Calculations on a slab model of the (11-20) surface of cadmium silicon arsenide (CdSiAs2) (approximately 8 Å thick, indexed in the unit cell of the ordered structure) with PBE yield a valence band maximum below the vacuum level of 4.87 eV.